DFT results

crystal & space group & method & result \\
\hline
Br$_{8}$Ca$_{3}$Ge & No. 166 & r²SCAN+rVV10 & exfoliation energy per unit area 10.5 meV/Å^2; E$_{exf}$ 53 meV per atom; monolayer ionization potential 6.89 eV; single-layer electron affinity 3.19 eV \\
aluminum oxide hydroxide (AlO(OH)) & No. 36 & r²SCAN+rVV10 & exfoliation energy per unit area 59.1 meV/Å^2; E$_{exf}$ 78 meV per atom; monolayer ionization potential 5.94 eV; single-layer electron affinity 0.93 eV; single-layer thickness (outermost atoms, center to center) 5.28 Å \\
HgTeCl & C2/m & r²SCAN+rVV10 & exfoliation energy per unit area 25.6 meV/Å^2; E$_{exf}$ 139 meV per atom; monolayer ionization potential 5.60 eV \\
Mg(NH3)(H5BN)2 & P21/c & r²SCAN+rVV10 & exfoliation energy per unit area 21.2 meV/Å^2; E$_{exf}$ 21 meV per atom; exfoliation energy E$_{exf}$ with the layer frozen at its bulk geometry 26.2 meV/Å^2; monolayer ionization potential 5.35 eV \\
lithium chlorite (LiClO$_{2}$) & No. 138 & r²SCAN+rVV10 & exfoliation energy per unit area 18.2 meV/Å^2; E$_{exf}$ 51 meV per atom; monolayer ionization potential 5.49 eV; single-layer electron affinity 1.55 eV; single-layer thickness (outermost atoms, center to center) 3.78 Å \\
HgSeCl & P-1 & r²SCAN+rVV10 & exfoliation energy per unit area 25.0 meV/Å^2; E$_{exf}$ 123 meV per atom; exfoliation energy E$_{exf}$ with the layer frozen at its bulk geometry 31.3 meV/Å^2 \\
LaN$_{3}$O$_{9}$ & No. 14 & r²SCAN+rVV10 & exfoliation energy per unit area 13.7 meV/Å^2; E$_{exf}$ 17 meV per atom; monolayer ionization potential 8.56 eV; single-layer electron affinity 4.67 eV; single-layer thickness (outermost atoms, center to center) 9.61 Å \\
CoSe$_{4}$Ti & No. 10 & r²SCAN+rVV10 & exfoliation energy per unit area 20.9 meV/Å^2; E$_{exf}$ 69 meV per atom; monolayer density of states at the Fermi level 0.37 per eV per atom; monolayer work function 5.63 eV; single-layer thickness (outermost atoms, center to center) 3.11 Å \\
EuF$_{12}$Sb$_{2}$ & No. 5 & r²SCAN+rVV10 & exfoliation energy per unit area 13.6 meV/Å^2; E$_{exf}$ 21 meV per atom; monolayer ionization potential 5.38 eV \\
lead chloride hydroxide (Pb(OH)Cl) & No. 12 & r²SCAN+rVV10 & exfoliation energy per unit area 29.4 meV/Å^2; E$_{exf}$ 79 meV per atom; monolayer ionization potential 6.17 eV; single-layer electron affinity 2.20 eV \\
AsP3 & Pm & r²SCAN+rVV10 & exfoliation energy per unit area 23.5 meV/Å^2; E$_{exf}$ 91 meV per atom; exfoliation energy from a more stable stacking 25.7 meV/Å^2; vacuum level difference between the two sides of the monolayer 0.30 eV; single-layer thickness (outermost atoms, center to center) 2.22 Å \\
Ba$_{4}$Te$_{3}$ & No. 166 & r²SCAN+rVV10 & exfoliation energy per unit area 48.0 meV/Å^2; E$_{exf}$ 143 meV per atom; monolayer density of states at the Fermi level 0.65 per eV per atom; monolayer work function 3.16 eV; single-layer thickness (outermost atoms, center to center) 12.32 Å \\
F$_{6}$In$_{2}$Zr & No. 12 & r²SCAN+rVV10 & exfoliation energy per unit area 14.0 meV/Å^2; E$_{exf}$ 40 meV per atom; monolayer ionization potential 6.13 eV; single-layer electron affinity 2.20 eV \\
CaSO4·2H2O & C2/c & r²SCAN+rVV10 & exfoliation energy per unit area 38.6 meV/Å^2; E$_{exf}$ 51 meV per atom; exfoliation energy E$_{exf}$ with the layer frozen at its bulk geometry 49.2 meV/Å^2; monolayer ionization potential 7.05 eV; single-layer electron affinity 1.13 eV \\
Cl$_{6}$INb$_{3}$Te & No. 156 & r²SCAN+rVV10 & exfoliation energy per unit area 13.8 meV/Å^2; E$_{exf}$ 53 meV per atom; vacuum level difference between the two sides of the monolayer 0.56 eV; single-layer thickness (outermost atoms, center to center) 3.93 Å; relaxation strain of the exfoliated layer 0.2 % \\
Mg(ClO$_{3}$)$_{2}$·2H$_{2}$O & No. 14 & r²SCAN+rVV10 & exfoliation energy per unit area 26.8 meV/Å^2; E$_{exf}$ 47 meV per atom; exfoliation energy E$_{exf}$ with the layer frozen at its bulk geometry 33.7 meV/Å^2; monolayer ionization potential 7.25 eV \\